First-principles data

| compound | space group | system | functional | result |
|---|---|---|---|---|
| orthorhombic MgCa<sub>3</sub>O<sub>4</sub> | Cmmm | conduction-band electrons | r²SCAN + SOC | Seebeck coefficient at 600 K (doping 1e+18 per cm³) -585 μV/K; Seebeck coefficient at 600 K (doping 1e+19 per cm³) -389 μV/K; Seebeck coefficient at 600 K (doping 1e+20 per cm³) -210 μV/K; Seebeck coefficient at 600 K (doping 1e+21 per cm³) -82 μV/K |
| cubic TiP<sub>2</sub>O<sub>7</sub> | Pa-3 | conduction-band electrons | r²SCAN + SOC | Seebeck coefficient at 900 K (doping 1e+18 per cm³) -779 μV/K; Seebeck coefficient at 900 K (doping 1e+19 per cm³) -581 μV/K; Seebeck coefficient at 900 K (doping 1e+20 per cm³) -383 μV/K; Seebeck coefficient at 900 K (doping 1e+21 per cm³) -188 μV/K |